According to DFT-PBEsol, MgLiKO2 [C2/m] has a G_VRH of 30.22 GPa, an E_Hill of 77.42 GPa, a VRH Poisson's ratio of 0.281, a longitudinal wave velocity of the polycrystalline aggregate of 6.139 km s⁻¹ and a transverse acoustic velocity vT in polycrystalline form of 3.387 km s⁻¹.
At the DFT (r2SCAN) level, GaCdAsSe [R3m] shows a G_VRH of 28.61 GPa, an E_Hill of 74.14 GPa, a C11 of 100.4 GPa, a C12 of 37.37 GPa, a C13 of 36.52 GPa and a C33 of 125.4 GPa.
According to MACE-MPA-0 (machine-learned potential), Hf2NiAsP [P63/mmc] has a G_VRH of 69.28 GPa, an E_Hill of 181.0 GPa, a C11 of 264.9 GPa, a C12 of 122.4 GPa, a C13 of 129.0 GPa and a C33 of 160.7 GPa.
At the PET-OMat-S (machine-learned potential) level, MgTiNi2Sb2 [I-42d] shows a G_VRH of 59.11 GPa, an E_Hill of 149.2 GPa, a C11 of 181.6 GPa, a C12 of 66.82 GPa, a C13 of 65.36 GPa and a C33 of 180.5 GPa.
According to MACE-MPA-0 (machine-learned potential), IrCo3Nb4 [Pm] has a G_VRH of 50.62 GPa, an E_Hill of 139.7 GPa, an ω_max(Γ) of the simulation cell of 208.9 cm-1, a VRH Poisson's ratio of 0.380, a longitudinal wave velocity of the polycrystalline aggregate of 5.073 km s⁻¹ and a transverse acoustic velocity vT in polycrystalline form of 2.232 km s⁻¹.
According to PET-OMat-S (machine-learned potential), Al4V2Y [I4/mmm] has a G_VRH of 67.83 GPa, an E_Hill of 166.9 GPa, a C11 of 184.9 GPa, a C12 of 71.84 GPa, a C13 of 66.09 GPa and a C33 of 154.2 GPa.
According to PET-MAD-S 1.6 (machine-learned potential), GaZr5HfSb2 [Amm2] has a G_VRH of 48.58 GPa, an E_Hill of 126.3 GPa, an ω_max(Γ) of the simulation cell of 253.7 cm-1, a ΔE_mix vs. P-62m Hf6GaSb2 and P-62m Zr6GaSb2 of -15.70 meV per atom, a VRH Poisson's ratio of 0.300 and a longitudinal wave velocity of the polycrystalline aggregate of 4.628 km s⁻¹.
At the DFT-PBEsol level, Rb2PdBr2ClI [Amm2] shows a G_VRH of 6.49 GPa, an E_Hill of 16.30 GPa, an ω_max(Γ) of the simulation cell of 283.7 cm-1, a ΔE_mix vs. Amm2 Rb2PdCl3I and Amm2 Rb2PdBr3I of 0.887 meV per atom, a VRH Poisson's ratio of 0.255 and a longitudinal wave velocity of the polycrystalline aggregate of 2.261 km s⁻¹.
According to PET-OMat-S (machine-learned potential), NiMo3 [Pm-3n] has a G_VRH of 84.99 GPa, an E_Hill of 227.8 GPa, a C11 of 395.5 GPa, a C12 of 159.4 GPa, a C44 of 68.05 GPa and an ω_max(Γ) of the simulation cell of 286.2 cm-1.
At the PET-OMat-S (machine-learned potential) level, MoVNb2 [F-43m] shows a G_VRH of 17.02 GPa, an E_Hill of 49.56 GPa, a C11 of 261.6 GPa, a C12 of 152.1 GPa, a C44 of 5.63 GPa and a VRH Poisson's ratio of 0.456.
According to hybrid DFT (HSE06), ordered Cs1.5Rb0.5PdSe2 [Cm] has a G_VRH of 11.64 GPa, an E_Hill of 30.52 GPa, a ΔE_mix vs. Immm Rb2PdSe2 and Immm Cs2PdSe2 of 3.644 meV per atom, a VRH Poisson's ratio of 0.312, a longitudinal wave velocity of the polycrystalline aggregate of 2.849 km s⁻¹ and a transverse acoustic velocity vT in polycrystalline form of 1.491 km s⁻¹.
According to EAM (force field), PtPd3Co4 [Cm] has a G_VRH of 49.67 GPa, an E_Hill of 137.6 GPa, an ω_max(Γ) of the simulation cell of 302.2 cm-1, a VRH Poisson's ratio of 0.385, a longitudinal wave velocity of the polycrystalline aggregate of 4.698 km s⁻¹ and a transverse acoustic velocity vT in polycrystalline form of 2.030 km s⁻¹.